In2 Ni2 Sb1 Sn1 (P-4m2, #115); GGA-PBEsol; density of states within about 0.2 eV of the Fermi level: 0.439 states/eV per atom; shear modulus (Hill average): 36.47 GPa; Young's modulus (Hill average): 96.73 GPa; elastic constant C11: 135.4 GPa; elastic constant C12: 80.63 GPa; elastic constant C13: 62.55 GPa
Mn3 Si1 (P6₃/mmc, #194); vdW-DF2 (remark: not the ground state); density of states within about 0.2 eV of the Fermi level: 1.276 states/eV per atom; spin polarisation near the Fermi level: 40.21 %; largest spin moment on one atom: 1.487 μB [experiment: Mn3 Si1 (Heusler type, Fm-3m): ordered moment 2 μB (for Mn, Mn I site, approximate)]
As1 Hf1 P2 Ta2 (Amm2, #38); HSE06; density of states within about 0.2 eV of the Fermi level: 0.457 states/eV per atom
Ir1 Rh1 Si1 Zn1 (F-43m, #216); r²SCAN+rVV10+SOC; density of states within about 0.2 eV of the Fermi level: 0.423 states/eV per atom; mean Fermi velocity: 3.954 10⁵ m/s
Re3 Sn1 (Pm-3n, #223); HSE06; density of states within about 0.2 eV of the Fermi level: 0.854 states/eV per atom
β-Sn (I4₁/amd, #141), +1.5% uniaxial strain along [100], other dimensions held; HSE06; density of states within about 0.2 eV of the Fermi level: 0.423 states/eV per atom; mean Fermi velocity: 14.25 10⁵ m/s; energy relative to the unstrained cell: 1.851 meV/atom; uniaxial stress, positive in tension: 1.339 GPa
Al5 Ir4 Rh1 (P4/m, #83); LDA; density of states within about 0.2 eV of the Fermi level: 0.295 states/eV per atom
C1 Co2 Ru1 Sc1 (P4/mmm, #123), +2% biaxial strain in the (001) plane; TASK; density of states within about 0.2 eV of the Fermi level: 0.378 states/eV per atom; spin polarisation near the Fermi level: -17.99 %; largest spin moment on one atom: 1.122 μB
O1 Pt1 Sc3 (Pm-3m, #221); SCAN; density of states within about 0.2 eV of the Fermi level: 1.096 states/eV per atom
F1 Mn1 Se1 (P3m1, #156); LDA; density of states within about 0.2 eV of the Fermi level: 0.373 states/eV per atom; mean Fermi velocity: 2.904 10⁵ m/s; spin polarisation near the Fermi level: 91.39 %; largest spin moment on one atom: 3.581 μB
Al3 Au1 Si2 Zr3 (P-62m, #189); r²SCAN; density of states within about 0.2 eV of the Fermi level: 0.540 states/eV per atom
Ru3 Ti2 (I4/mmm, #139); r²SCAN; density of states within about 0.2 eV of the Fermi level: 0.696 states/eV per atom; Drude plasma energy (mean over directions): 4.357 eV; Drude plasma energy (in the basal plane): 4.824 eV; Drude plasma energy (along c): 3.226 eV; resistivity times mean free path, ρλ (mean over directions): 11.16 10⁻¹⁶ Ω m²; resistivity times mean free path, ρλ (in the basal plane): 9.311 10⁻¹⁶ Ω m²